PdZr2Si2 (Immm), (100) face, 5.7 Å thick layer by r2SCAN+SOC (remark: doubtful: it includes the strain energy of another functional's geometry) → surface energy 2.21 J/m2
MgBaS2 (Pnma), (100) face, 10.7 Å thick layer by r²SCAN → surface energy 0.64 J/m2
Ir3RhAl4 (I4/mmm), (100) surface, 4.2 Å film by HSE12 (remark: doubtful: it includes the strain energy of another functional's geometry) → surface energy 2.52 J/m2
CaLaPd4Ge2 (P-6m2), (11-20) surface, 6.5 Å film by HSE (remark: doubtful: it includes the strain energy of another functional's geometry) → surface energy 1.03 J/m2
HgTl2GeTe4 (I-42m), (100) face, 8.3 Å thick layer by r²SCAN → surface energy 0.17 J/m2
cobalt metal (P6/mmm), (0001) face, 3.2 Å thick layer by HISS (remark: doubtful: it includes the strain energy of another functional's geometry) → surface energy 1.09 J/m2; vs experimental value: Co (Fm-3m): mean surface energy = 2.282 J/m² (high temperature, near melting point)
CuPd3Pt2 (P4/mmm), (110) face, 5.8 Å thick layer by HSEsol (remark: doubtful: it includes the strain energy of another functional's geometry) → surface energy 1.94 J/m2
Ni2PtCo (P4mm), (110) face, 5.5 Å thick layer by EAM (force field) → surface energy 2.26 J/m2
Ti5GeSb2 (I4/mcm), (101) face, 6.9 Å thick layer by r²SCAN → surface energy 1.58 J/m2
NiSi2 (Fm-3m), (311) surface, 9.8 Å film by r2SCAN+rVV10 → surface energy 1.69 J/m2
NaCl-type gallium monotelluride, (001) face, 8.7 Å thick layer by GGA-PBEsol → surface energy 0.33 J/m2
Ruddlesden-Popper Fe2Sr3O6, (101) face, 7.5 Å thick layer by GGA-PBEsol (remark: not the ground state) → surface energy 0.80 J/m2
Al2In3N3P2 (Cm), (010) face, 3.6 Å thick layer by optB88-vdW (remark: doubtful: it includes the strain energy of another functional's geometry) → surface energy 0.85 J/m2
Zn3Ca2Ge (Pmc2_1), (110) face, 7.6 Å thick layer by HSE (remark: doubtful: it includes the strain energy of another functional's geometry) → surface energy 1.11 J/m2
Ti5ZnGa2 (I4/mmm), (100) surface, 7.9 Å film by MACE-MPA-0 (machine-learned potential) → surface energy 1.61 J/m2
Mn2V6Ti (C2/m), (100) face, 17.6 Å thick layer by r²SCAN → surface energy 3.33 J/m2
tungsten diarsenide (Cmc2_1), (010) face, 11.7 Å thick layer by rev-vdW-DF2 (remark: doubtful: it includes the strain energy of another functional's geometry) → surface energy 1.27 J/m2
Zn2SrCs2Se4 (C2/m), (010) face, 8.5 Å thick layer by r²SCAN → surface energy 0.45 J/m2
chalcopyrite SnMgSb2, (110) face, 6.9 Å thick layer by DFT-LDA (remark: doubtful: it includes the strain energy of another functional's geometry) → surface energy 0.60 J/m2
BiUTe (P4/nmm), (100) face, 6.5 Å thick layer by vdW-DF2 (remark: doubtful: it includes the strain energy of another functional's geometry) → surface energy 0.49 J/m2
copper germanium sulphide (Imm2), (010) face, 11.0 Å thick layer by HSE (remark: doubtful: it includes the strain energy of another functional's geometry) → surface energy 0.27 J/m2
Pt2Au (I4/mmm), (110) surface, 4.0 Å film by HSEsol (remark: doubtful: it includes the strain energy of another functional's geometry) → surface energy 2.03 J/m2
AlIn3As4 (P3m1), (11-20) face, 10.5 Å thick layer by PET-OMAD-S (machine-learned potential) → surface energy 0.50 J/m2
OsBa2H6 (Fm-3m), (111) face, 18.4 Å thick layer by rVV10 (remark: doubtful: it includes the strain energy of another functional's geometry) → surface energy 0.54 J/m2
LuNa3Cl6 (R-3), (10-10) face, 8.1 Å thick layer by GGA-PBEsol → surface energy 0.24 J/m2
BaPtIn3 (P4/nmm), (100) surface, 7.2 Å film by MACE-MPA-0 (machine-learned potential) → surface energy 0.59 J/m2
Au3LaGe (Cm), (010) face, 6.5 Å thick layer by r²SCAN (remark: doubtful: it includes the strain energy of another functional's geometry) → surface energy 0.97 J/m2
MgNaRbO2 (C2/c), (001) face, 9.3 Å thick layer by HSE → surface energy 0.72 J/m2
In3Ru (P4_2/mnm), (100) face, 7.0 Å thick layer by vdW-DF2 (remark: doubtful: it includes the strain energy of another functional's geometry) → surface energy 0.92 J/m2
B2PSb (R3m), (11-20) surface, 10.4 Å film by HSE (remark: doubtful: it includes the strain energy of another functional's geometry) → surface energy 1.22 J/m2
gallium monoarsenide (P4_2/mnm), (100) face, 6.9 Å thick layer by r2SCAN+D3(BJ) → surface energy 0.59 J/m2; vs experimental value: GaAs (F-43m): surface energy = 0.73 J/m² (single crystal, (110) face, indentation bend fracture)
InZrSc (P6_3/mmc), (10-10) face, 17.3 Å thick layer by HSE (remark: doubtful: it includes the strain energy of another functional's geometry) → surface energy 1.38 J/m2